Calculated properties

r2SCAN with semicore states run on amorphous InGaZnO4 quenched at 270 K/ps, Ga atom (bonded to 4 O at 1.84 to 1.87 Å) (the higher in coupling of 2 such), quenched structure 2, no defects (remark: such values missed their lab check; a learned potential made the glass) finished: ⁷¹Ga quadrupole coupling C_Q (eQV_zz/h) = 9.6 MHz
LAK on r2SCAN geometries run on a-In–Ga–Zn–O with cation ratio In:Ga:Zn = 1:3:2, Ga atom (bonded to 5 O; 3.91 Å from the defect) at an O vacancy holding two H (charge 0; as two H on metals; the missing O was bonded to 2 Ga and 1 Zn; nearest metals Ga at 1.7 Å, Zn at 2.0 Å, Ga at 2.0 Å, Ga at 3.1 Å and In at 3.4 Å) (remark: such values missed their lab check; a learned potential made the glass) finished: ⁷¹Ga quadrupole coupling C_Q (eQV_zz/h) = 9.0 MHz